monoclinic NaMg7C12 (space group C2/m, no. 12), close pair by DFT-r2SCAN => minimum Na–Na separation 2.987 Å